Computed values

AgNb3O8 (space group Ibam, No. 72), interstitial Nb (Nb_{i}) by r²SCAN with HSE06 band edges (remark: further charges may be stable) => unpaired-electron count n_unp at a net charge of +5 0.00, unpaired-electron count n_unp at a net charge of +4 1, unpaired-electron count n_unp at a net charge of +2 1, unpaired-electron count n_unp at a net charge of +1 0.00
Zr3O3N2 (space group Cmcm), N on O's site, site 4c at 0 0.75 0.25 by r²SCAN with HSE06 band edges (remark: further charges may be stable) => unpaired-electron count n_unp at a net charge of 0 1, unpaired-electron count n_unp at a net charge of -1 0.00
MgCd2ZnO4 (space group Imma, No. 74), N dopant on an O site (N_{O}), site multiplicity 8, Wyckoff letter i, coordinates 0.23, 0.25, 0.49 by r²SCAN with HSE06 band edges => unpaired-electron count n_unp at a net charge of +1 2, unpaired-electron count n_unp at a net charge of 0 1, unpaired-electron count n_unp at a net charge of -1 0.00
zircon-type scandium orthovanadate (space group I4_1/amd, No. 141), Zr dopant on a Sc site (Zr_{Sc}) by r²SCAN with HSE06 band edges (remark: further charges may be stable) => unpaired-electron count n_unp at a net charge of +1 0.00, unpaired-electron count n_unp at a net charge of 0 1
monoclinic gallium sesquiselenide, Zn dopant on a Ga site (Zn_{Ga}), Wyckoff position 4a (0, 0.09, 0) by r²SCAN with HSE06 band edges (remark: further charges may be stable) => unpaired-electron count n_unp at a net charge of 0 1, unpaired-electron count n_unp at a net charge of -1 0.00
K2NiF4-type rubidium tetrachlorocadmate, interstitial Cl (Cl_{i}) by r²SCAN+rVV10 with HSE06 band edges => unpaired-electron count n_unp at a net charge of +1 0.00, unpaired-electron count n_unp at a net charge of 0 1, unpaired-electron count n_unp at a net charge of -1 0.00
Ba2Cu2Cd2S5 (space group C2/m, No. 12), Li dopant on a Cd site (Li_{Cd}) by r²SCAN with HSE06 band edges (remark: further charges may be stable) => unpaired-electron count n_unp at a net charge of 0 1, unpaired-electron count n_unp at a net charge of -1 0.00
MgHgO2 (space group R-3m, No. 166), Li dopant on a Mg site (Li_{Mg}) by r²SCAN with HSE06 band edges (remark: further charges may be stable) => unpaired-electron count n_unp at a net charge of 0 1, unpaired-electron count n_unp at a net charge of -1 0.00
Sc11Nb3O24 (space group P1), Ti on Nb's site, site 1a at 0.75 0.75 0.75 by r²SCAN with HSE06 band edges => unpaired-electron count n_unp at a net charge of +1 0.00, unpaired-electron count n_unp at a net charge of 0 1, unpaired-electron count n_unp at a net charge of -1 0.00
Mg2CdTe3 (space group Cc, No. 9), Li dopant on a Mg site (Li_{Mg}), Wyckoff position 4a (0.0, 0.25, 0.5) by r²SCAN+rVV10 with HSE06 band edges (remark: further charges may be stable) => unpaired-electron count n_unp at a net charge of 0 1, unpaired-electron count n_unp at a net charge of -1 0.00
Sm2Ti2O5S2 (space group I4/mmm, No. 139), vanadium dopant on a Ti site by r²SCAN with HSE06 band edges => unpaired-electron count n_unp at a net charge of +1 0.00, unpaired-electron count n_unp at a net charge of 0 1, unpaired-electron count n_unp at a net charge of -1 2
bismuth tetratitanate (Bi2Ti4O11) (space group C2/c, No. 15), F dopant on an O site (F_{O}), on the 8f position with (x, y, z) = (0.18, 0.26, 0.72) by r²SCAN with HSE06 band edges (remark: further charges may be stable) => unpaired-electron count n_unp at a net charge of +1 0.00, unpaired-electron count n_unp at a net charge of 0 1
zirconium trisulphide (ZrS3) (space group Cmcm, No. 63), Zr vacancy defect (Vac_{Zr}) by r²SCAN+rVV10 with HSE06 band edges => unpaired-electron count n_unp at a net charge of 0 0.00, unpaired-electron count n_unp at a net charge of -1 1, unpaired-electron count n_unp at a net charge of -2 0.00
Sr2CaMoO6 (space group P2_1/c, No. 14), F dopant on an O site (F_{O}), 4e site (0.36, 0.23, 0.05) by r²SCAN with HSE06 band edges (remark: further charges may be stable) => unpaired-electron count n_unp at a net charge of +1 0.00, unpaired-electron count n_unp at a net charge of 0 1
gamma-trisilicon tetranitride, B dopant on a Si site (B_{Si}), Wyckoff position 8a (0.12, 0.12, 0.12) by r²SCAN with HSE06 band edges => unpaired-electron count n_unp at a net charge of +1 0.00, unpaired-electron count n_unp at a net charge of 0 1, unpaired-electron count n_unp at a net charge of -1 0.00
LaV3O9 (space group P2_1/m, No. 11), H interstitial (H_{i}) by r²SCAN with HSE06 band edges => unpaired-electron count n_unp at a net charge of +1 0.00, unpaired-electron count n_unp at a net charge of 0 1
Ti2O(PO4)2 (space group P-1, No. 2), H interstitial (H_{i}) by r²SCAN with HSE06 band edges => unpaired-electron count n_unp at a net charge of +1 0.00, unpaired-electron count n_unp at a net charge of 0 1, unpaired-electron count n_unp at a net charge of -1 0.00
BaGa2Se4 (space group Cccm, No. 66), vanadium dopant on a Ga site by r²SCAN+rVV10 with HSE06 band edges => unpaired-electron count n_unp at a net charge of +1 1, unpaired-electron count n_unp at a net charge of 0 2, unpaired-electron count n_unp at a net charge of -1 3
SrGa2Si2O8 (space group P21/c), Ga on Sr's site by r²SCAN with HSE06 band edges => unpaired-electron count n_unp at a net charge of +1 0.00, unpaired-electron count n_unp at a net charge of 0 1, unpaired-electron count n_unp at a net charge of -1 0.00
Sr2LaGaO5 (space group Fmmm, No. 69), Sr-on-La antisite defect (Sr_{La}) by r²SCAN with HSE06 band edges => unpaired-electron count n_unp at a net charge of +1 0.00, unpaired-electron count n_unp at a net charge of 0 1, unpaired-electron count n_unp at a net charge of -1 0.00
SrLu2O4 (space group Pnma), La on Sr's site by r²SCAN with HSE06 band edges (remark: further charges may be stable) => unpaired-electron count n_unp at a net charge of +1 0.00, unpaired-electron count n_unp at a net charge of 0 1
Mg4Te3S (space group Pmn2_1, No. 31), Te vacancy defect (Vac_{Te}), Wyckoff position 2a (0, 0.16, 0.61) by r²SCAN+rVV10 with HSE06 band edges (remark: further charges may be stable) => unpaired-electron count n_unp at a net charge of +2 0.00, unpaired-electron count n_unp at a net charge of 0 0.00, unpaired-electron count n_unp at a net charge of -1 1
Ca3Cu2Zn2As4 (space group P-3m1, No. 164), La dopant on a Ca site (La_{Ca}), Wyckoff position 1a (0, 0, 0) by r²SCAN with HSE06 band edges => unpaired-electron count n_unp at a net charge of +1 0.00, unpaired-electron count n_unp at a net charge of 0 1
Sr5Mo2N7 (space group P-1, No. 2), Sr vacancy defect (Vac_{Sr}), site multiplicity 2, Wyckoff letter i, coordinates 0.1, 0.21, 0.42 by r²SCAN with HSE06 band edges (remark: further charges may be stable) => unpaired-electron count n_unp at a net charge of -1 1, unpaired-electron count n_unp at a net charge of -2 0.00